Calculated properties

the reaction Rh(acac)(cod)* → Rh(cod)* + acac* on Rh(211) (acac: acetylacetonate, cod: 1,5-cyclooctadiene) was studied in rev-vdW-DF2 (remark: DFT didn't follow the whole path), where its r(Rh···O) of the scissile bond in the transition structure equals 2.17 Å, its magnitude of the TS imaginary frequency with the slab atoms held fixed equals 39 1/cm, its Bader charge on the adsorbate in the transition state (net) equals -0.13 e and its E_ZPE(TS) − E_ZPE(IS) equals -0.03 eV.